Calculated properties

neptunium tribromide(0001) surface [P63/m, #176], film 6.5 angstroms in thickness; HSE06 (remark: doubtful); ionization potential 6.3 eV